According to r²SCAN+rVV10, MoReTe4 [P-6m2] (at 4 GPa) has a volume change of -8.441 %.

According to GGA-PBEsol, KCN [Cc] (under 2 GPa pressure) has a volume change of -10.02 %.

At the HSE level, BaAl2Ga2O7 [P63/m] (at 4.5 GPa) shows a volume change of -2.631 %.

According to r²SCAN+D3(BJ), C12H12CrO6 [R3] (under 1 GPa pressure) (remark: doubtful: two programs disagree under rVV10) has a volume change of -6.052 %.

At the GGA-PBEsol level, CrCo4Ga3 [P4/mmm] (under 4 GPa pressure) shows a volume change of -1.815 %.

At the r²SCAN level, La3TiAl2O9 [P-3m1] (under 12 GPa pressure) shows a volume change of -5.063 %.

At the r²SCAN+rVV10 level, ordered SnReSe2.5Te1.5 [P3m1] (under 2 GPa pressure) shows a volume change of -4.554 %.

According to HSE, Cs2SnCl2At2 [I4/mmm] (at 2 GPa) has a volume change of -10.85 %.

According to GGA-PBEsol, Cd2ZnS2Se [P3m1] (under 1.5 GPa pressure) has a volume change of -2.283 %.

According to r²SCAN+rVV10, TiMo3S2Te6 [P3m1] (under 1.5 GPa pressure) has a volume change of -3.469 %.

At the r²SCAN level, Ru2B3 [P63/mmc] (under 15 GPa pressure) shows a volume change of -4.308 %.

At the r²SCAN level, IrNiSi [P4/nmm] (at 3 GPa) shows a volume change of -1.171 %.

At the r²SCAN level, Fe5GaIn2 [P4/mmm] (under 10 GPa pressure) shows a volume change of -6.989 %.

At the r²SCAN level, RhNi3Cu4 [I4/mmm] (under 20 GPa pressure) shows a volume change of -8.020 %.

According to r²SCAN, Mg2In3MnS8 [R-3m] (under 1 GPa pressure) has a volume change of -1.322 %.

According to r²SCAN, ordered In0.75Ga0.25Te0.5S0.5 [F222] (under 4.5 GPa pressure) (remark: doubtful: the k-mesh, or the interpolation on it, may be too coarse) has a volume change of -13.90 %.

According to r²SCAN, ordered In0.75Ga0.25P [R-3m] (under 6 GPa pressure) has a volume change of -5.798 %.

According to r²SCAN, TiS [P-6m2] (at 4 GPa) has a volume change of -2.531 %.

At the r²SCAN level, SrTiH4 [R-3m] (under 8 GPa pressure) shows a volume change of -9.116 %.

According to r²SCAN, hcp Cd [P63/mmc] (under 1.5 GPa pressure) (remark: doubtful: the k-mesh, or the interpolation on it, may be too coarse) has a volume change of -4.206 %.

According to r²SCAN, In4Al3As4P3 [R3m] (under 6 GPa pressure) has a volume change of -7.079 %.

At the HSE level, RbAgSiCl6 [P312] (under 1 GPa pressure) shows a volume change of -6.286 %.

At the GGA-PBEsol level, Cr3NbHf2N6 [P3m1] (under 10 GPa pressure) shows a volume change of -3.422 %.

According to r²SCAN, PbSrTi2O6 [P4/mmm] (under 4 GPa pressure) has a volume change of -1.990 %.

At the r²SCAN level, Fe3Ni5 [R-3m] (under 5 GPa pressure) shows a volume change of -2.376 %.

According to HSE06+D3, C3H12GaN [R3m] (under 2 GPa pressure) has a volume change of -13.08 %.

According to r²SCAN, Ta5CN4 [R-3m] (under 1.5 GPa pressure) has a volume change of -0.445 %.

At the r²SCAN level, ordered W0.5Mo0.5O3 [P4/mmm] (under 2.5 GPa pressure) shows a volume change of -1.005 %.

According to HSE06+D3, BI3 [P63/m] (under 2 GPa pressure) has a volume change of -22.43 %.

According to rVV10, C22H18O2 [P-1] (at 4 GPa) has a volume change of -15.11 %.

At the r²SCAN level, Ti3Mo2C2N3 [R3m] (at 12 GPa) shows a volume change of -3.621 %.

According to r²SCAN+D3(BJ), ordered Ga0.625Al0.375Se0.625S0.375 [P3m1] (under 4.5 GPa pressure) has a volume change of -9.470 %.